compound & space group & functional & absorptive part of the interband relative permittivity at 0.5 eV & absorptive part of the interband relative permittivity at 0.75 eV & absorptive part of the interband relative permittivity at 1 eV & absorptive part of the interband relative permittivity at 1.25 eV & absorptive part of the interband relative permittivity at 1.5 eV & absorptive part of the interband relative permittivity at 2 eV \\
\hline
trigonal InSb$_{2}$Se$_{3}$ & P$\bar{3}$m1, no. 164 & r²SCAN+rVV10 & 5.5 & 2.8 & 5.7 & 8.6 & 12 & 16 \\